Formula, Symmetry, System, Theory, Result
Pd2Cu, Immm, -, RPBE, adsorption energy of O by RPBE 1.29 eV; adsorption energy of OH by RPBE 0.71 eV; adsorption energy of O less that of OH by RPBE 0.57 eV
ScZr3C3Br2, P2/m, (001) surface, r²SCAN, work function 4.48 eV
ZnCu4Ni7, P6_3, -, HSE, calculated band gap 0.00 eV
Al2In2Zn3CdAs4S4, P1, -, G0W0 with spin-orbit coupling, calculated band gap 1.93 eV
WSr3O6, P2_1/c, -, r²SCAN, magnetic moment 0.00 μB per atom
cubic perovskite BaMoO3, Pm-3m, (210) surface, r²SCAN, work function 2.37 eV
NaHfBO4, Pnma, -, HSE, calculated least direct gap 5.99 eV; calculated band gap with spin-orbit coupling 5.84 eV; density 6.21 g/cm³; energy above competing phases 57 meV/atom
Rb6Cu3MnTa2Se4S8, Fddd, (001) surface, r²SCAN, work function 3.68 eV